orthorhombic NiSi (Pnma), Cl diffusing interstitially, at rest Cl takes a site of Si and pushes that atom out, at the highest saddle for diffusion along [100], Cl next to 2 Ni and 2 Si, host Si displaced off the lattice sites / r2SCAN meta-GGA / Cl vibrational energy ħω (lowest of three modes, frozen host lattice) 30 meV / Cl LVM energy (middle of 3 modes, fixed host) 43 meV / energy of the highest of the three local vibrational modes of Cl in a frozen host lattice 53 meV
cubic RhAl (Pm-3m), Cl interstitial, lowest-energy site, Cl coordinated by 2 Al and 4 Rh / r2SCAN meta-GGA / Cl vibrational energy ħω (lowest of three modes, frozen host lattice) 37 meV / Cl LVM energy (middle of 3 modes, fixed host) 47 meV / energy of the highest of the three local vibrational modes of Cl in a frozen host lattice 53 meV
cubic Ni3Al (Pm-3m), Cl interstitial, Cl at its preferred site, with 6 Ni in its coordination shell / r2SCAN meta-GGA (remark: run without spin, though r2SCAN would give the crystal moments) / Cl vibrational energy ħω (lowest of three modes, frozen host lattice) 42 meV / Cl LVM energy (middle of 3 modes, fixed host) 54 meV / energy of the highest of the three local vibrational modes of Cl in a frozen host lattice 54 meV
RuSi (Pm-3m), Cl migration by the interstitial mechanism, at the highest saddle for diffusion in three dimensions, Cl next to 4 Si and 2 Ru / r2SCAN meta-GGA / lower vibrational energy ħω of Cl perpendicular to the migration path (host atoms fixed) 45 meV / vibrational quantum of Cl for the higher of two modes orthogonal to the reaction coordinate (rigid host) 72 meV
cubic Mo (Im-3m), Cl interstitial, Cl at its preferred site, with 4 Mo in its coordination shell / r2SCAN meta-GGA / Cl vibrational energy ħω (lowest of three modes, frozen host lattice) 38 meV / Cl LVM energy (middle of 3 modes, fixed host) 59 meV / energy of the highest of the three local vibrational modes of Cl in a frozen host lattice 59 meV
cubic IrAl (Pm-3m), V_Ir–Cl complex, Cl coordinated by 8 Al and 1 Ir / r2SCAN meta-GGA (remark: the real crystal is probably full of vacancies, unlike this ideal one) / Cl vibrational energy ħω (lowest of three modes, frozen host lattice) 22 meV / Cl LVM energy (middle of 3 modes, fixed host) 22 meV / energy of the highest of the three local vibrational modes of Cl in a frozen host lattice 28 meV
Pt (Fm-3m), Cl migration by the interstitial mechanism, at the highest saddle for diffusion in three dimensions, Cl next to 6 Pt / r2SCAN meta-GGA (remark: run without spin, though r2SCAN would give the crystal moments) / lower vibrational energy ħω of Cl perpendicular to the migration path (host atoms fixed) 46 meV / vibrational quantum of Cl for the higher of two modes orthogonal to the reaction coordinate (rigid host) 46 meV
cubic Al3Sc (Pm-3m), V_Sc–Cl complex, Cl adjacent to 12 Al / r2SCAN meta-GGA / Cl vibrational energy ħω (lowest of three modes, frozen host lattice) 18 meV / Cl LVM energy (middle of 3 modes, fixed host) 18 meV / energy of the highest of the three local vibrational modes of Cl in a frozen host lattice 18 meV
trigonal Ta2N (P-31m), Cl interstitial, minimum-energy configuration, Cl_N plus kicked-out N, Cl coordination 6 Ta + 1 N, off-lattice host N / r2SCAN meta-GGA / Cl vibrational energy ħω (lowest of three modes, frozen host lattice) 43 meV / Cl LVM energy (middle of 3 modes, fixed host) 43 meV / energy of the highest of the three local vibrational modes of Cl in a frozen host lattice 46 meV